Task: estimate the r²SCAN+rVV10 result for orthorhombic indium metal (No. 63).
Answer: Wulff-averaged surface energy 0.56 J/m^2, area fraction of the dominant facet family in the Wulff shape 28 %, equilibrium crystal shape (ECS) flatness 1.01, elongation of the Wulff shape 1.12, degree of sphericity of the equilibrium crystal habit 0.95 and formation energy of a 5 nm nanoparticle 0.109 eV/atom
Experimentally, In (I4/mmm) has a mean surface energy of 0.63 J/m² (generally measured just below melting point).

Task: estimate the r2SCAN result for the (0001) surface of Sm2O3 (P-3m1).
Answer: surface energy 0.97 J/m^2